Computed values

[hybrid DFT (HSE06)] Ba3ThSe5S2 (Imm2): calculated smallest direct band-gap energy Eg,dir = 2.62 eV, calculated band gap including spin-orbit coupling = 2.43 eV, calculated direct gap Eg,dir with spin-orbit coupling included = 2.57 eV
[hybrid DFT (HSE06)] CsAt (caesium astatide) (Pm-3m): calculated smallest direct band-gap energy Eg,dir = 3.99 eV, calculated band gap including spin-orbit coupling = 3.07 eV, calculated direct gap Eg,dir with spin-orbit coupling included = 3.07 eV
[hybrid DFT (HSE06)] Rb2GdGaSi4O12 (C2/c): calculated smallest direct band-gap energy Eg,dir = 5.90 eV
[hybrid DFT (HSE06)] BeS (R3m): calculated smallest direct band-gap energy Eg,dir = 5.22 eV, calculated band gap including spin-orbit coupling = 4.07 eV; vs lab value: BeS (F-43m): band gap 5.5 eV